DFT results

clean β-Ga₂O₃(010) slab, ordered monolayer of the phosphonic acid C6H7O3P (R-PO(OH)2 → RPO3H* + H*, R = phenyl, H* on a surface anion), 4.37 molecules per nm², 3 per cell by rev-vdW-DF2 (remark: this kind of calculation missed its lab check; protons moved, so the layer isn't quite the equation's product) => monolayer thickness (top atom of the uncoated surface to top atom of the molecules, excluding H) 6.7 Å
bare Au(111), ordered monolayer of the alkyne C8H6 (R-C≡CH → RCC* + ½ H2, R = phenyl), 3.43 molecules per nm², 1 per cell by rev-vdW-DF2 (remark: this kind of calculation missed its lab check; without the herringbone reconstruction) => monolayer thickness (top atom of the uncoated surface to top atom of the molecules, excluding H) 6.1 Å